Calculated properties

| Formula | Space group | Method | Result |
|---|---|---|---|
| Sc6InN7 | R-3 | DFT (r2SCAN) | hole mass (harmonic mean over directions) 0.457 m_e |
| ordered Mg0.5Zn0.25Cd0.25O | I-4 | DFT (LDA) | hole mass (harmonic mean over directions) 0.910 m_e; highest zone-centre vibration of the computed cell 574.0 cm⁻¹; energy of mixing from MgCdO2 and MgZnO2 in the I-42d structure 10.01 meV/atom |